Computed values

## reaction MoO2(acac)2* + O* → MoO2(CH3C(O)CC(CH3)O)(acac)* + OH* on Mo(110), acac: acetylacetonate
harmonic transition-state theory on r²SCAN+rVV10//rev-vdW-DF2 results
remark: the same calculation in rev-vdW-DF2 missed its lab check on barriers; close to its periodic image, so may depend on the cell's size
log10(k_rev/s⁻¹) at 300 °C, per site at unit coverages: 1.7